Simulation summary

When Hf2 O9 Pb3 Sn1 [No. 123] is calculated with r²SCAN (remark: doubtful), the reciprocal of the direction-averaged inverse hole effective mass is 1.677 mₑ.
We ran r2SCAN+D3(BJ) on Mo1 Se2 Ta1 Te2 [No. 156] and found that its electronic DOS in a window of about ±0.2 eV centered on the Fermi energy is 0.469 states/eV per atom.
We ran GGA-PBE on Ag3 W1 [No. 139] (constrained to the WPt₃ lattice) and found that its mean distance to the closest neighbouring atom is 2.770 Å and its avg. NN distance at the Ag site (12 neighbors) is 2.798 Å.
We ran GGA-PBE on TaNbSe8 [P422] (-0.75% biaxial strain in the (001) plane) and found that its electronic DOS in a window of about ±0.2 eV centered on the Fermi energy is 0.259 states/eV per atom, its energy relative to the unstrained structure is 1.470 meV per atom and its direction-averaged in-plane stress σ_ip (positive for tension) is -1.017 GPa.
When Ga1 Hg1 S1 Se1 [No. 160] is calculated with rev-vdW-DF2, the average volume per atom is 24 Å^3/atom.
We ran GGA-PBE on O6 Sn2 Ti1 Zr1 [No. 99] and found that its calculated E_g^dir is 2.203 eV.
We ran GGA-PBEsol on C2 Ta1 V1 [No. 174] and found that its average volume per atom is 11 Å^3/atom.
When TiPtSSe3 [P3m1] is calculated with HSE, the calculated VBM–CBM gap is 0.0 eV.
When As2 La1 Pd2 [No. 139] is calculated with rSCAN, the average volume per atom is 20 Å^3/atom.
When a sheet of ZrSSe (on the lattice of PtSSe) is calculated with WC (remark: doubtful), the EA is 5.4 eV.
We ran GGA-PBE on 2H-WSe2 [P63/mmc] (+4.5% shear strain between [1-100] and [0001]) and found that its calculated E_g^dir is 1.555 eV. When unstrained WSe2 (2H, P63/mmc) is measured, the smallest direct gap is 1.71 eV (77 K, A exciton transition energy, exciton binding not added).
When PbB2SnO6 [R-3] is calculated with PW91 (remark: without LO-TO splitting), the highest Γ-point phonon frequency is 1187 cm⁻¹.
We ran GGA-PBEsol on Ba2CaMoO6 [Fm-3m] and found that its E_form is -2.8 eV/atom.
We ran GGA-PBEsol on Au2 La1 Si2 [No. 139] (under biaxial strain of -0.5% in the (001) plane) and found that its electronic DOS in a window of about ±0.2 eV centered on the Fermi energy is 0.265 states/eV per atom, its energy relative to the unstrained structure is 0.490 meV per atom and its direction-averaged in-plane stress σ_ip (positive for tension) is -0.835 GPa.
When zirconium monosilicide [No. 194] (under biaxial strain of -0.8% in the (0001) plane) is calculated with r²SCAN (remark: doubtful: the k-mesh, or the interpolation on it, may be too coarse), the electronic DOS in a window of about ±0.2 eV centered on the Fermi energy is 0.313 states/eV per atom and the average electron speed at the Fermi level is 4.705 10⁵ m/s.
When CaC2-type barium peroxide is calculated with r²SCAN, the reciprocal of the direction-averaged inverse hole effective mass is 2.872 mₑ.